* Ta₂WGe₃Si₃ [C2, no. 5]: r2SCAN meta-GGA volume per atom 15 Å³/atom